[PET-OMat-S (machine-learned potential)] monoclinic PtCoGeSi [P2_1, monoclinic]: G_Hill = 47.78 GPa, Hill Young's modulus EH = 130.1 GPa, Poisson's ratio (Hill) = 0.361, polycrystalline P-wave velocity = 4.541 km/s, S-wave velocity of the polycrystalline material = 2.116 km/s, Debye temperature from elastic wave velocities = 295.7 K
[SevenNet-0 (machine-learned potential)] triclinic Cs4H4Se3SO16 [P1, triclinic]: G_Hill = 5.15 GPa, Hill Young's modulus EH = 13.41 GPa, maximum phonon frequency at Γ (simulation cell) = 2698 cm⁻¹, mixing energy relative to CsHSO4 and CsHSeO4 in the P21/c structure = 1.396 meV per atom, Poisson's ratio (Hill) = 0.302, polycrystalline P-wave velocity = 2.335 km/s
[GGA-PBE] CsKH6SnO6 [R3]: G_Hill = 6.45 GPa, Hill Young's modulus EH = 17.86 GPa, maximum phonon frequency at Γ (simulation cell) = 3456 cm⁻¹, mixing energy relative to K2H6SnO6 and Cs2H6SnO6 in the R-3 structure = 10.82 meV per atom, Poisson's ratio (Hill) = 0.385, polycrystalline P-wave velocity = 3.120 km/s
[MACE-MPA-0 (machine-learned potential)] CoCuAl2 [Cmmm]: G_Hill = 56.91 GPa, Hill Young's modulus EH = 146.7 GPa, Poisson's ratio (Hill) = 0.288, polycrystalline P-wave velocity = 6.170 km/s, S-wave velocity of the polycrystalline material = 3.365 km/s, Debye temperature from elastic wave velocities = 457.4 K
[GFN1-xTB (tight binding)] orthorhombic ordered Si0.5Sn0.5 [Pmma, orthorhombic]: G_Hill = 22.62 GPa, Hill Young's modulus EH = 61.29 GPa
[PET-MAD-S 1.6 (machine-learned potential)] monoclinic Ta2PbSiC2Ge2 [P2, monoclinic]: G_Hill = 25.73 GPa, Hill Young's modulus EH = 70.89 GPa, maximum phonon frequency at Γ (simulation cell) = 780.7 cm⁻¹, Poisson's ratio (Hill) = 0.378, polycrystalline P-wave velocity = 3.953 km/s, S-wave velocity of the polycrystalline material = 1.754 km/s
[SevenNet-0 (machine-learned potential)] Hf3Zr2N5 [C2/m]: G_Hill = 96.07 GPa, Hill Young's modulus EH = 257.9 GPa, Poisson's ratio (Hill) = 0.342, polycrystalline P-wave velocity = 6.046 km/s, S-wave velocity of the polycrystalline material = 2.961 km/s, Debye temperature from elastic wave velocities = 433.2 K
[SevenNet-l3i5 (machine-learned potential)] trigonal Gd8O8Se3S [P-3m1, trigonal]: G_Hill = 49.51 GPa, Hill Young's modulus EH = 128.0 GPa, elastic constant C11 = 163.8 GPa, elastic constant C12 = 75.79 GPa, elastic constant C13 = 69.84 GPa, elastic constant C33 = 167.2 GPa
[PET-OMAD-S+D3(BJ) (machine-learned potential)] ZnCd3S4 [P-43m]: G_Hill = 19.93 GPa, Hill Young's modulus EH = 54.52 GPa, mixing energy relative to ZnS and CdS in the F-43m structure = 8.368 meV per atom, Poisson's ratio (Hill) = 0.368, polycrystalline P-wave velocity = 4.417 km/s, S-wave velocity of the polycrystalline material = 2.021 km/s
[GFN1-xTB (tight binding)] CuAu-ordered InGaP2 [P-4m2]: G_Hill = 31.08 GPa, Hill Young's modulus EH = 81.59 GPa, maximum phonon frequency at Γ (simulation cell) = 335.1 cm⁻¹, mixing energy relative to InP and GaP in the F-43m structure = -126 meV per atom, Poisson's ratio (Hill) = 0.313, polycrystalline P-wave velocity = 5.179 km/s
[SevenNet-0 (machine-learned potential)] rhombohedral ordered ScAl0.5Ga0.5O3 [R3, rhombohedral]: G_Hill = 83.55 GPa, Hill Young's modulus EH = 219.6 GPa, maximum phonon frequency at Γ (simulation cell) = 657.7 cm⁻¹, mixing energy relative to ScAlO3 and ScGaO3 in the R-3 structure = 0.874 meV per atom, Poisson's ratio (Hill) = 0.314, polycrystalline P-wave velocity = 8.364 km/s
[MACE-MPA-0+D3(BJ) (machine-learned potential)] trigonal ordered CuIn0.5Ga0.5O2 [P-3m1, trigonal]: G_Hill = 42.45 GPa, Hill Young's modulus EH = 115.1 GPa, elastic constant C11 = 176.7 GPa, elastic constant C12 = 82.00 GPa, elastic constant C13 = 94.37 GPa, elastic constant C33 = 360.4 GPa
[DFT-LDA] InGaAl2Sb4 [Pm]: G_Hill = 29.35 GPa, Hill Young's modulus EH = 74.48 GPa, Poisson's ratio (Hill) = 0.269, empirically estimated Vickers hardness = 4.432 GPa, polycrystalline P-wave velocity = 4.263 km/s, S-wave velocity of the polycrystalline material = 2.398 km/s
[PET-OMAD-S (machine-learned potential)] Al2InGa2P5 [Imm2]: G_Hill = 39.28 GPa, Hill Young's modulus EH = 100.7 GPa, maximum phonon frequency at Γ (simulation cell) = 452.0 cm⁻¹, mixing energy relative to In3Ga2P5 and Al3Ga2P5 in the I-4m2 structure = 4.249 meV per atom
[PET-OMat-S (machine-learned potential)] TaVN2 [P-6]: G_Hill = 149.0 GPa, Hill Young's modulus EH = 381.1 GPa, elastic constant C11 = 465.8 GPa, elastic constant C12 = 221.8 GPa, elastic constant C13 = 148.7 GPa, elastic constant C33 = 624.5 GPa
[PET-OMAD-S (machine-learned potential)] monoclinic ordered W0.5Mo0.5Si2 [C2/m, monoclinic]: G_Hill = 163.6 GPa, Hill Young's modulus EH = 389.0 GPa
[MACE-MPA-0+D3(BJ) (machine-learned potential)] monoclinic Ga3In3As2Sb4 [Cm, monoclinic]: G_Hill = 21.23 GPa, Hill Young's modulus EH = 55.89 GPa
[SevenNet-0 (machine-learned potential)] hexagonal CuCo [P-6m2, hexagonal]: G_Hill = 48.11 GPa, Hill Young's modulus EH = 129.8 GPa, elastic constant C11 = 226.9 GPa, elastic constant C12 = 132.0 GPa, elastic constant C13 = 85.80 GPa, elastic constant C33 = 231.2 GPa
[GGA-PBEsol] monoclinic In3P2As [Cm, monoclinic]: G_Hill = 29.71 GPa, Hill Young's modulus EH = 76.97 GPa, Poisson's ratio (Hill) = 0.295, empirically estimated Vickers hardness = 4.487 GPa
[MACE-MPA-0 (machine-learned potential)] hexagonal Mn3Cd2O8 [P6_3mc, hexagonal]: G_Hill = 35.16 GPa, Hill Young's modulus EH = 96.49 GPa, elastic constant C11 = 210.9 GPa, elastic constant C12 = 98.14 GPa, elastic constant C13 = 92.44 GPa, elastic constant C33 = 156.6 GPa
[MACE-MPA-0 (machine-learned potential)] orthorhombic Al12MoNb2Ta [Pmmm, orthorhombic]: G_Hill = 110.3 GPa, Hill Young's modulus EH = 268.3 GPa, Poisson's ratio (Hill) = 0.216
[GGA-PBE] trigonal TiSiC2 [P3m1, trigonal]: G_Hill = 77.25 GPa, Hill Young's modulus EH = 202.8 GPa, elastic constant C11 = 329.0 GPa, elastic constant C12 = 109.6 GPa, elastic constant C13 = 104.6 GPa
[GGA-PBE] In2AlGaO6 [R3]: G_Hill = 76.63 GPa, Hill Young's modulus EH = 201.0 GPa, maximum phonon frequency at Γ (simulation cell) = 625.9 cm⁻¹, mixing energy relative to InAlO3 and InGaO3 in the R32 structure = -1.175 meV per atom, Poisson's ratio (Hill) = 0.312, polycrystalline P-wave velocity = 6.707 km/s
[PET-MAD-S 1.6 (machine-learned potential)] orthorhombic ordered Hf0.5Ti0.5GeSi [F222, orthorhombic]: G_Hill = 84.47 GPa, Hill Young's modulus EH = 204.3 GPa